* LaIrPdSb$_{2}$ [Cmme]: r2SCAN meta-GGA unit-cell parameter a 6.553 angstrom, cell length b 6.563 angstrom, c-axis lattice parameter 10.42 angstrom
* HfZrAuAg [P4mm]: PET-OMAD-S (machine-learned potential) c$_{44}$ 82.02 GPa, Poisson's ratio (Voigt–Reuss–Hill average) 0.308, polycrystalline longitudinal sound velocity 4.033 km/s, polycrystalline shear wave velocity 2.126 km/s, Debye temperature derived from elastic moduli 264.9 K
* Sc$_{4}$AuSe$_{3}$ [P2/c]: DFT (PBEsol) average DOS within approximately ±0.4 eV of the Fermi level 0.559 states/eV per atom
* Fe$_{2}$ZnAl [I$\bar{4}$m2]: r2SCAN+rVV10 average DOS within approximately ±0.4 eV of the Fermi level 0.511 states/eV per atom, spin polarization near the Fermi level -46.55 %, maximum local spin moment 2.667 μB
* niobium subcarbide (Nb$_{2}$C) [P$\bar{3}$m1], Mg incorporated on the Nb sublattice, 1 out of 18: HSE06 hybrid DFT energy of substitution 2.19 eV
* BaTiN2 [P4/nmm, #129]: HSE06 hybrid DFT theoretical band gap 1.75 eV
* ZrPd$_{6}$Au$_{2}$ [C2/m], neutral Pd vacancy (next to 3 Au and 9 Pd), 36-atom supercell, referenced to the pure elements: r2SCAN+SOC (remark: doubtful: it includes the strain energy of another functional's geometry) ΔE$_{f}$ 1.40 eV
* ZrPt6Ag [P4/mmm], Zn substituting for Pt (next to 4 Ag and 8 Pt), 16.7% Zn: HSE06 hybrid DFT average DOS within approximately ±0.4 eV of the Fermi level 0.261 states/eV per atom